DFT results

| compound | symmetry | system | method | remark | magnesium-25 quadrupole coupling constant eQV_zz/h [MHz] | quadrupolar asymmetry parameter ηQ |
|---|---|---|---|---|---|---|
| MgO | Fm-3m | point defect Co_Mg, charge +2, spin 1/2, about D3d symmetry, nucleus: Mg with 6 O at 2.07 to 2.13 Å, 2.99 Å from the atom with the most spin, mean of 12 alike | HSE06 | the sign means little, as η is near 1 | 2.00 | 0.99 |